Sc$_3$Sb$_2$S (No. 164)
functional: r2SCAN
lattice parameter a: 3.982 angstrom
unit-cell edge length c: 9.909 angstrom
theoretical density: 5.010 g/cm3
avg. NN distance r$_{NN}$: 2.801 angstrom
separation of the closest pair of atoms: 2.704 angstrom

willemite-II Si$_3$N$_4$, neutral interstitial hydrogen atom, 28-atom host supercell, N-rich regime
functional: LDA
defect formation energy: 2.56 eV

Ga$_2$Mg$_4$Sr (100) surface (No. 65), t$_{film}$ = 6.8 Å
functional: HISS
remark: doubtful: it includes the strain energy of another functional's geometry
surface energy per unit area: 0.92 J/m²

AlScO$_3$ perovskite, manganese substitutional on aluminum, 1 in every 8 substituted
functional: PBEsol+SOC
total spin moment per cell: 3.998 μB
max. atomic spin moment m$_s$: 3.494 μB
magnitude of the largest atomic orbital magnetic moment: 0.005 μB

Ta8Rh (I4/mmm)
functional: PBEsol
DOS within ~0.4 eV of E$_F$: 0.896 states/eV per atom

TaTe$_2$, two-dimensional crystal
functional: PBEsol
WF: 4.93 eV

Ni$_3$Ge$_4$ (No. 12)
functional: PBEsol
formation enthalpy: -0.31 eV atom⁻¹

MgPSe$_3$ (No. 148), two-dimensional crystal, 3 layers thick
functional: r2SCAN+rVV10
computed energy gap: 2.47 eV

AlB$_2$N$_3$ (No. 193), two-dimensional crystal, 3 layers thick
functional: LDA
valence band maximum below the vacuum level: 5.60 eV

In$_4$NP$_3$ (No. 25), sulfur substitutional on nitrogen, 1 in every 4 substituted
functional: r2SCAN
lattice parameter a: 4.086 angstrom
cell parameter along the b axis: 8.146 angstrom
unit-cell edge length c: 5.683 angstrom
average bond length at the dopant site (4 nearest neighbors): 2.647 angstrom
relative change in volume per atom: 3.623 %

TaTi$_2$Ge$_2$ (No. 127)
functional: r2SCAN
formation enthalpy: -0.65 eV atom⁻¹

Ga$_2$LuLaO$_6$ (No. 155)
functional: PBEsol
volume: 11.2 Å3/atom

ordered Ag$_2$Si$_{0.5}$Ge$_{0.5}$SeTe$_2$ (No. 8)
functional: PET-OMAD-S (machine-learned potential)
speed of sound (shear waves, polycrystal): 1.442 km s⁻¹
Debye temperature Θ$_D$ from the average sound velocity: 159.7 K

Zr$_2$S (No. 194), tin substitutional on zirconium, 1 in every 16 substituted
functional: r2SCAN
substitutional energy: 1.12 eV

PdMgSrBa (11$\bar{2}$0) surface (No. 160), t$_{film}$ = 11.4 Å
functional: HSE06
DOS within ~0.2 eV of E$_F$: 0.556 states/eV per atom

CaP (No. 189), tin substitutional on phosphorus (site 1 of 2), 1 in every 18 substituted
functional: mBEEF
remark: doubtful: it includes the strain energy of another functional's geometry
substitutional energy: 2.40 eV

InAu$_4$Sc$_5$ (No. 123), neutral scandium-on-indium antisite defect, 40-atom supercell
functional: r2SCAN
DOS within ~0.4 eV of E$_F$: 0.812 states/eV per atom

L12 Cu$_3$Au, gallium substitutional on gold, 1 in every 8 substituted
functional: r2SCAN
lattice parameter a: 3.727 angstrom
average bond length at the dopant site (12 nearest neighbors): 2.597 angstrom
relative change in volume per atom: -0.761 %

La4Cu2O (I4/mmm), F substituting for O, 1 in 5
functional: HSEsol
DOS within ~0.4 eV of E$_F$: 0.630 states/eV per atom

SnZrTe$_4$ (No. 36), two-dimensional crystal, 1L
functional: PET-MAD-S 1.6+D3(BJ) (machine-learned potential)
cleavage energy E$_{cl}$: 0.36 J/m²

Au3InSb2 (I4/mmm), (100) surface, 5.9 Å film
functional: LDA
remark: doubtful
DOS within ~0.2 eV of E$_F$: 0.542 states/eV per atom

In5Sn (R32)
functional: PBEsol
volume: 25.9 Å3/atom

Sc$_8$Si (No. 139)
functional: HSE06
DOS within ~0.4 eV of E$_F$: 1.195 states/eV per atom

Ni$_4$Pt$_3$ (No. 71)
functional: MEAM (force field)
bulk elastic modulus: 224 GPa

RhAsS (No. 198)
functional: HSE06
lattice parameter a: 5.765 angstrom
theoretical density: 7.278 g/cm3
avg. NN distance r$_{NN}$: 2.316 angstrom
avg. distance from Rh to its 6 NNs: 2.412 angstrom
experiment: RhAsS (pyrite-type derivative): density = 7.22 g/cm³ (298 K, X-ray density)

SnPd$_2$Ca (001) surface (No. 59), t$_{film}$ = 10.6 Å
functional: PBEsol
surface energy per unit area: 0.62 J/m²

PtPd$_3$Co$_8$Ni$_4$ (No. 156)
functional: EAM (force field)
Debye temperature Θ$_D$ from the average sound velocity: 342.3 K

Ga$_4$Ca$_3$Si$_2$, film with its surfaces parallel to the (110) planes, with a thickness of about 8 Å, orientation given in the ordered crystal's own axes
functional: LDA
WF: 4.18 eV

CuAg$_2$SbSe$_4$ (No. 121), lithium substitutional on silver, 1 in every 8 substituted
functional: HSE06
remark: doubtful: it includes the strain energy of another functional's geometry
substitutional energy: -1.84 eV

GaIr$_3$La$_2$ (No. 166), neutral gallium-site vacancy, 24-atom supercell
functional: PBEsol
DOS within ~0.4 eV of E$_F$: 0.582 states/eV per atom

CdYCsBr$_6$ (No. 149)
functional: HSE06
computed minimum direct band gap: 4.559 eV

K2MnGeF6 (R-3)
functional: PBEsol
magnetization M: 0.50 Bohr magnetons per atom